Simulation summary

We ran HSE06 on substitutional N on an O site near the amorphous SiO₂/amorphous InGaZnO₄ interface (0.3 Å into the amorphous SiO2 from interface 1, at a site bonded to 1 In + 1 Si + 1 Zn, Fermi level at the VBM of amorphous InGaZnO4, against N2 molecules and O2 molecules) (remark: one site in one model; a nearby site is lower; a lower state of another sort isn't counted; includes a wider rearrangement of the stack; not converged with the cell's size; an unsure charge correction; its depth differs with its charge; not checked against measurements) and found that its defect formation energy in charge state +4 is -2.15 eV.

When a superlattice of alternating (110) layers of perovskite CaTiO₃ and CaHfO₃ (1 and 1 cation planes in turn, stress-free, space group P21/c) is calculated with DD-PBE0 on r²SCAN+rVV10 geometries (remark: not checked against measurements), the calculated band gap is 5.3 eV.

We ran rev-vdW-DF2//r²SCAN+rVV10 on Hf(NEtMe)4 adsorbed on bare wurtzite ZnO(10-10) (coverage 0.54 per nm², intact) (remark: not checked against measurements) and found that its adsorption energy, defined as E(adsorbate/surface) − E(surface) − E(free adsorbate) is -3.22 eV.

We ran r2SCAN on a germanium atom occupying a zirconium lattice site adjacent to a germanium atom occupying a zirconium lattice site (Ge(Zr)–Ge(Zr)) in monoclinic ZrO₂ in P2₁/c, monoclinic (charge 0) and found that its QTAIM charge of a single Zr atom 2.8 Å away from the defect centre is 2.67 e, its QTAIM charge of a single O atom 2.9 Å away from the defect centre is -1.33 e, its QTAIM charge of a single O atom 3.0 Å away from the defect centre is -1.32 e, its QTAIM charge of a single O atom 3.4 Å away from the defect centre is -1.29 e, its QTAIM charge of a single O atom 3.7 Å away from the defect centre is -1.34 e and its q_Bader(O) averaged over 2 atoms 3.8 Å from the defect center is -1.31 e.

When an O atom (bonded to 1 Zn at 1.88 Å, 1 Ga at 1.92 Å and 1 In at 2.05 Å; 1.7 Å from the defect's centre; 5.9 Å into the amorphous In3GaZn2O8 from the interface) at an O vacancy (charge +2; 6.8 Å into the amorphous In3GaZn2O8 from the interface) in a stack of amorphous Al₂O₃ on an amorphous In₃GaZn₂O₈ substrate is calculated with r²SCAN ΔSCF on HSE06 geometries (remark: atoms' shifts narrowly missed their lab check; one small model of the interface; includes a wider rearrangement of the stack; an unsure alignment), the O 1s binding energy shift relative to the average inside the defect-free amorphous In₃GaZn₂O₈ is 0.24 eV.

We ran RPBE on r²SCAN geometries on Be on Al's site in Ta2AlC in P63/mmc (remark: not checked against measurements) and found that its solution energy of Be relative to bulk Be and bulk Al is 0.99 eV.

When O vacancy with 2 added H atoms near the amorphous HfO₂/amorphous SiO₂ interface (5.5 Å into the amorphous SiO2 from interface 1) is calculated with HSE06 (remark: one site in one model; the passivant doesn't stay bonded at the defect; its depth differs with its charge), the total spin magnetic moment (q = +4) is 0.00 Bohr magnetons.

We ran optB86b-vdW on a bilayer of GaSe-type GaInSe2 (Se-In-Ga-Se from the bottom) on ZrSe2 in AbC BccB stacking (sites lettered from the bottom, anions in capitals, strained to a common lattice) (remark: not checked against measurements) and found that its E_VBM − E_vac (top side) is -5.582 eV and its conduction band edge with respect to the vacuum level above the slab is -5.004 eV.

We ran TASK on r²SCAN geometries on α-Ga2O3 (R-3c) with Ce on 1.56% of the Ga sites (6.5×10²⁰ cm⁻³) (periodic array of neutral dopants, at the undoped r2SCAN lattice, no spin-orbit coupling) (remark: not checked against measurements; dopant states pin the Fermi level, so the carrier count is an estimate) and found that its mean energy of the lowest majority-spin Ce f level in the conduction band (above the valence band edge) is 4.92 eV, its bottom of the lowest majority-spin Ce f level in the conduction band (above the valence band edge) is 4.91 eV, its top of the lowest majority-spin Ce f level in the conduction band (above the valence band edge) is 4.92 eV, its filling of the lowest majority-spin Ce f level in the conduction band is 92 % and its share on Ce of the lowest majority-spin Ce f level in the conduction band is 98 %.

We ran r²SCAN+rVV10 on a Pca2_1 ZrO₂(001) ferroelectric capacitor with RuAl(110) top and bottom electrodes in short circuit (8 cation planes thick, CsCl-type RuAl strained to fit the film, abrupt single-domain model, polarization counted from cubic fluorite, polarized from bottom to top, with one O moved from the film's outermost layer into the electrode at the top interface, one per 80 Å², neutral cell, planes counted from the interface that the polarization points away from) (remark: not checked against measurements) and found that its average atoms-in-molecules (AIM) charge per cation in cation layer 1 is 2.50 e, its average atoms-in-molecules (AIM) charge per cation in cation layer 2 is 2.68 e, its average atoms-in-molecules (AIM) charge per cation in cation layer 3 is 2.68 e, its average atoms-in-molecules (AIM) charge per cation in cation layer 4 is 2.68 e, its average atoms-in-molecules (AIM) charge per cation in cation layer 5 is 2.68 e and its average atoms-in-molecules (AIM) charge per cation in cation layer 6 is 2.68 e.

When Ni at the coherent twin boundary of a Σ3 (111)[11̄0] symmetric tilt bicrystal of fcc Rh (substituting for Rh, 3.2 solute atoms per nm²) is calculated with LDA + Landauer transport (remark: the same calculation in r2SCAN missed its lab check on pure metals' clean boundaries; what a magnetic solute adds depends strongly on the functional; the functionals differ on the solute's moment; may not be converged; its magnetic state is unsure), the specific resistance, ↑ spin channel only is 0.294 fΩ m² and the spin-down specific resistance is 0.294 fΩ m².

When the band of the rock of CH3 bonded to N (mixed with the antisymmetric deformation of CH3 bonded to N; the highest in wavenumber of 3 such; 3 modes per cell) at the reacting site after the step Ge-H* + Hf(NMe2)4 → Ge-Hf(NMe2)3* + HNMe2 on Ge(111) with 100% of its topmost atoms present as Ge–H (one H each) (1.2 nm² cell) is calculated with r²SCAN+rVV10 (remark: the product may have lower forms), the weight of the assigned motion in the band is 58 %.

When an O atom (in NO2; bonded to N, and to Cu of the surface; one of 2 alike) of reacted HNO3 (split into NO2 (on Cu) and OH (on Cu)) on Cu(111) (clean surface) (coverage 1.14 per nm²) is calculated with r²SCAN on r²SCAN+rVV10 geometries (remark: other products may be lower), the ground-state partial charge on O from Bader analysis is -0.64 e, the final-state Bader charge of O, including the core-hole charge is -0.48 e and the extra electrons in the adsorbate's Bader volumes with the core hole relative to the ground state (overestimate of charge transfer) is 0.74.

When Ge (Fd-3m) doped with 0.781 at.% substitutional V (3.4×10²⁰ cm⁻³) (periodic array of neutral dopants, at the undoped r2SCAN lattice, no spin-orbit coupling, conduction band edge taken at L) is calculated with TASK on r²SCAN geometries (remark: the same calculation in HSE06 missed its lab check; the band edge that is followed isn't the host's outermost in this method), the calculated host band gap change from the same number of free holes alone (jellium countercharge, no dopant atoms) is 0.004 eV.

When a Si atom (in C3H9OSi; bonded to O and 3 C) of reacted SiMe3(OH) (split into C3H9OSi (on Hf) and H (on O)) on bare m-HfO₂(1̄11) surface (coverage 0.76 per nm²) is calculated with r²SCAN ΔSCF on r²SCAN+rVV10 geometries (remark: not checked against measurements; other products may be lower), the core-level Si 2p3/2 binding-energy shift (relative to Si bonded to O and 3 C in gaseous SiMe3(OH)) is -1.05 eV, the initial-state part of the Si 2p3/2 shift (relative to Si bonded to O and 3 C in gaseous SiMe3(OH)) is 0.16 eV and the final-state (screening) part of the Si 2p3/2 shift (relative to Si bonded to O and 3 C in gaseous SiMe3(OH)) is -1.21 eV.

We ran r²SCAN+rVV10 on Mg_4 on clean β-Mo₂N(001) (unreacted with the surface) (remark: this method missed its lab check; a larger cell may hold a lower, longer shape; the slab's magnetism may be an artefact; the heaped form may be barely stable, or a saddle) and found that its E(heaped or upright) − E(flat-lying) is 2.08 eV.

When wurtzite AlN alloyed with Mg and Si at 8.33% and 8.33% of the cation sites, respectively ((0001) film at +2% biaxial strain, one quasi-random Al40Mg4Si4N48 cell, uniform polarization reversal through the layered hexagonal structure) is calculated with HSE06 on r²SCAN+rVV10 geometries, the calculated band gap (at the transition state) is 4.5 eV.

We ran DD-PBE0 on r²SCAN geometries on a single interstitial Sn atom in a-SiOCN:H with 11% H (mean over cells' lowest sites) (remark: not checked against measurements; the glass is a bond-switching model) and found that its (2+/+) defect level above the top of the valence band is 2.85 eV and its (+/0) defect level above the top of the valence band is 2.96 eV.

We ran HSE06-D3(BJ)//r²SCAN+rVV10 on the reaction O-H* + BF3 → O-BF2* + HF (first ligand exchange) on hydroxylated α-Al₂O₃(0001), with 15.3 bridging OH per nm² (1.37 nm² cell) (remark: not checked against measurements) and found that its energy of adsorption of the unreacted species (exothermic taken as negative) is -1.49 eV, its E_rxn (non-interacting reactants to non-interacting products) is -0.17 eV, its net energy change for adsorption plus surface reaction, starting from separated reactants and excluding product desorption is -0.83 eV and its volatile by-product desorption energy is 0.66 eV.

We ran transition-state theory on rev-vdW-DF2//r²SCAN+rVV10 on the reaction H2Se(g) → SeH* + H* (dissociative adsorption; SeH goes to the Ga atom and H to the P atom) at two bonded surface atoms (bare Ga and bare P) on clean (110) GaP (1.25 nm² cell) (remark: r2SCAN+rVV10 missed its lab check on barriers) and found that its log10 of the gas-surface reaction rate per available site (s⁻¹) at a reactant partial pressure of 1 Torr and 400 °C is 4.2, its log10 of the gas-surface reaction rate per available site (s⁻¹) at a reactant partial pressure of 1 Torr and 550 °C is 3.9, its log10 of the gas-surface reaction rate per available site (s⁻¹) at a reactant partial pressure of 1 Torr and 700 °C is 3.7, its common logarithm of the rate coefficient in s⁻¹ for reaction from the adsorbed state at T = 400 °C is 8.6, its common logarithm of the rate coefficient in s⁻¹ for reaction from the adsorbed state at T = 550 °C is 9.5 and its common logarithm of the rate coefficient in s⁻¹ for reaction from the adsorbed state at T = 700 °C is 10.1.

When thermal ALD of Ir on Ir(100) using IrF₆ and CH₃OH (doses: 10 Pa for 2 s then 100 Pa for 10 s, with 5 s purges) is calculated with a mean-field microkinetic model on RPBE//rev-vdW-DF2 (worse than guessing on published processes) (remark: this model missed its lab check; saturation is unsure, as dense layers rebuild the surface; no growth of Ir; that may be false, as this functional puts deposition too far uphill), the net Ir growth per cycle at 100 °C is -0.013 atoms/nm².

When an O atom (in C6MoO5; bonded to C, and to Ti of the surface) of reacted Mo(CO)6 (split into C6MoO5 (on Si and Ti) and O (on Si and Ti)) on TiSi₂(001) (Strukturbericht C54, clean surface) (coverage 0.64 per nm²) is calculated with PBEsol ΔSCF on r²SCAN+rVV10 geometries (remark: not checked against measurements; the thin slab distorts; the surface is metastable, as it has a lower form; other products may be lower), the core-level shift (CLS) of O 1s, after addition of the surface's pre-adsorption work function, with respect to O bound to C in the free hexacarbonylmolybdenum(0) molecule is -2.80 eV.

We ran PBE0-D3(BJ)//ωB97X-D3(BJ) on the gas-phase dissociative ionization e⁻ + YH(NEtMe)2 → YH(NEtMe) + NEtMe⁺ (rearranged) + 2 e⁻ (remark: not checked against measurements) and found that its thermodynamic energy threshold E_thr at 0 K is 8.81 eV.

When the reaction Mg(C5H5)2(g) → MgC5H5* + C5H5* (dissociative adsorption; MgC5H5 goes to the N atom and C5H5 to the In atom) at two top atoms that face each other across a trough (bare In and bare N) on clean InN (112̄0) facet (1.40 nm² cell) is calculated with transition-state theory on RPBE//r²SCAN+rVV10 (remark: r2SCAN+rVV10 missed its lab check on barriers; a higher saddle may lie on the way; a lower path may exist; the saddle may be that of another motion), the log10 of the rate coefficient in s⁻¹ for crossing the barrier out of the adsorbed state at 400 °C is 4.5 and the log10 of the rate coefficient in s⁻¹ for crossing the barrier out of the adsorbed state at 550 °C is 6.1.